{"formula": "HfTiVN3", "sg": "P3m1", "case": "neutral Hf-site vacancy (v_Hf), simulation box of 24 atoms", "xc": "TPSS", "density of states within about 0.4 eV of the Fermi level [states/eV per atom]": 0.405}
{"formula": "In", "sg": "I4/mmm", "case": "Cd substituting for In, 1 in 27", "xc": "PBEsol", "density of states within about 0.4 eV of the Fermi level [states/eV per atom]": 0.433}
{"formula": "orthorhombic NiGe", "sg": "Pnma", "case": "(010) facet, film thickness 8.7 Å", "xc": "PBEsol", "density of states within about 0.4 eV of the Fermi level [states/eV per atom]": 0.542}
{"formula": "CoNiSi4", "sg": "P4/mmm", "case": "Fe dopant on a Co site (Fe_Co), 1/4 substitution", "xc": "r2SCAN", "density of states within about 0.4 eV of the Fermi level [states/eV per atom]": 0.214}
{"formula": "ordered CoSi0.5Ge0.5", "sg": "P4/mmm", "xc": "PBEsol", "density of states within about 0.4 eV of the Fermi level [states/eV per atom]": 0.691, "spin polarisation near the Fermi level [%]": -32.32, "largest spin moment on one atom [μB]": 0.575, "energy of mixing from CoSi and CoGe in the Pm-3m structure [meV/atom]": 36.47}
{"formula": "Li4Au2SiSn", "sg": "R3m", "case": "neutral Sn vacancy, 32-atom cell", "xc": "PBEsol", "density of states within about 0.4 eV of the Fermi level [states/eV per atom]": 0.271}
{"formula": "PtPdNi2Si2Ge2", "sg": "Pm", "xc": "LDA (VWN)", "density of states within about 0.4 eV of the Fermi level [states/eV per atom]": 0.270}
{"formula": "NiFe2Co", "sg": "P-6m2", "xc": "PBE", "density of states within about 0.4 eV of the Fermi level [states/eV per atom]": 1.237, "spin polarisation near the Fermi level [%]": -47.23, "largest spin moment on one atom [μB]": 2.432}
{"formula": "PtNiSi", "sg": "P3m1", "xc": "LDA", "density of states within about 0.4 eV of the Fermi level [states/eV per atom]": 0.361}
{"formula": "Hf4Zr2C3N3", "sg": "Cm", "case": "neutral Hf-site vacancy (V_Hf) (next to 3 C and 3 N), simulation box of 24 atoms", "xc": "PBE", "density of states within about 0.4 eV of the Fermi level [states/eV per atom]": 0.160}
{"formula": "RbKBa6", "sg": "P-6m2", "xc": "PBE", "density of states within about 0.4 eV of the Fermi level [states/eV per atom]": 1.648}
{"formula": "ordered Ge0.25Sn0.75", "sg": "P2/m", "case": "neutral Ge-site vacancy (V_Ge), simulation box of 32 atoms", "xc": "LDA", "density of states within about 0.4 eV of the Fermi level [states/eV per atom]": 0.242}
{"formula": "LuIn3", "sg": "Pm-3m", "case": "Sc dopant on a Lu site (Sc_Lu), 1/8 substitution", "xc": "PBE", "remark": "doubtful", "density of states within about 0.4 eV of the Fermi level [states/eV per atom]": 0.366}
{"formula": "cubic perovskite SrNbO3", "sg": "Pm-3m", "xc": "PBEsol", "density of states within about 0.4 eV of the Fermi level [states/eV per atom]": 0.238, "shear modulus (Hill average) [GPa]": 86.62, "Young's modulus (Hill average) [GPa]": 225.6, "elastic constant C11 [GPa]": 381.9, "elastic constant C12 [GPa]": 93.86, "elastic constant C44 [GPa]": 60.85}
{"formula": "MgAg", "sg": "R-3m", "case": "Zn dopant on a Mg site (Zn_Mg), doped with 12.5% zinc", "xc": "PBE", "density of states within about 0.4 eV of the Fermi level [states/eV per atom]": 0.294}
{"formula": "Mo2AlC MAX phase", "sg": "P6_3/mmc", "xc": "PBE", "density of states within about 0.4 eV of the Fermi level [states/eV per atom]": 0.580}
{"formula": "ζ-Fe2N-type W2C", "case": "B dopant on a C site (B_C), 1/8 substitution", "xc": "r2SCAN", "density of states within about 0.4 eV of the Fermi level [states/eV per atom]": 0.434}
{"formula": "krutaite (CuSe2)", "case": "S dopant on a Se site (S_Se), doped with 6.25% sulfur", "xc": "WC", "density of states within about 0.4 eV of the Fermi level [states/eV per atom]": 0.559}
{"formula": "ordered Mg0.5Cd0.5Te", "sg": "P4/mmm", "case": "In dopant on a Cd site (In_Cd), 1/8 substitution", "xc": "LDA", "density of states within about 0.4 eV of the Fermi level [states/eV per atom]": 0.186}
{"formula": "ordered W0.5Mo0.5Al5", "sg": "P312", "case": "Si dopant on an Al site (Si_Al) (site 5 of 5), 1/30 substitution", "xc": "PBEsol", "density of states within about 0.4 eV of the Fermi level [states/eV per atom]": 0.208}
{"formula": "IrPt3Si4", "sg": "Pm", "xc": "PBE", "density of states within about 0.4 eV of the Fermi level [states/eV per atom]": 0.233}
{"formula": "ZrCo2", "sg": "Fd-3m", "case": "Hf dopant on a Zr site (Hf_Zr), doped with 12.5% hafnium", "xc": "RPBE", "density of states within about 0.4 eV of the Fermi level [states/eV per atom]": 1.246}
{"formula": "ordered Na0.5Li0.5Pd3", "sg": "C2/m", "case": "+2% biaxial strain in the (001) plane, {101} in the parent tetragonal cell", "xc": "optB88-vdW", "density of states within about 0.4 eV of the Fermi level [states/eV per atom]": 0.969}
{"formula": "rutile IrO2", "case": "Ga dopant on an Ir site (Ga_Ir), biaxial ε_∥ = +0.75% on (001), 25% Ga", "xc": "r2SCAN+rVV10", "remark": "doubtful: the average over energy may be far from the value at the Fermi level itself, and can even change the other way", "density of states within about 0.4 eV of the Fermi level [states/eV per atom]": 0.447}